DFT results

cubic Mg3V2Al18 intermetallic (space group Fd-3m, #227), (100) facet, top layer 4 Al, then Al and, on the other side, top layer 2 Al, then MgAl4 / r2SCAN / average surface energy: 1.27 J/m^2 / directionally averaged mean tensile surface stress f: 2.0 N/m
MgSnSb2 (space group I-42d), (101) surface, ending in Sb over Mg, Sb and Sn and, on the other side, ending in Mg over Sb and Sn / r²SCAN+rVV10 / average surface energy: 0.71 J/m^2 / directionally averaged mean tensile surface stress f: 1.1 N/m
cubic Li2Ca intermetallic (space group Fd-3m, #227), (100) facet, top layer Ca, then 2 Li and, on the other side, top layer 2 Li, then Ca / r2SCAN / average surface energy: 0.56 J/m^2 / directionally averaged mean tensile surface stress f: 0.2 N/m
cubic ordered Mg0.125Cd0.875Te (space group F-43m, #216), (110) facet, top layer MgCd3Te4, then Cd4Te4 and, on the other side, top layer Cd4Te4, then MgCd3Te4 / r²SCAN+rVV10 / average surface energy: 0.39 J/m^2 / directionally averaged mean tensile surface stress f: 0.3 N/m
tetragonal zirconium antimonide Zr3Sb (space group I-4, #82), (101) facet, top layer ZrSb, then Zr and, on the other side, top layer Sb, then Zr / r2SCAN / average surface energy: 1.60 J/m^2 / directionally averaged mean tensile surface stress f: 2.1 N/m
hexagonal Y2PTe (space group P6_3/mmc, #194), (10-11) facet, top layer Y, then P and, on the other side, top layer Te, then Y and P / r²SCAN+rVV10 / average surface energy: 1.20 J/m^2 / directionally averaged mean tensile surface stress f: 0.9 N/m
orthorhombic BaH2TeO2F4 (space group Pmn2_1, #31), (010) facet, top layer 2 O, then 2 H / r2SCAN / average surface energy: 0.23 J/m^2 / surface LUMO depth below the bulk conduction band minimum: 0.50 eV / directionally averaged mean tensile surface stress f: 0.1 N/m
hexagonal Sr2Mg17 intermetallic (space group P6_3/mmc, #194), (0001) facet, top layer Mg, then 3 Mg and, on the other side, top layer Sr2Mg6, then Mg / r2SCAN / average surface energy: 0.75 J/m^2 / directionally averaged mean tensile surface stress f: 0.3 N/m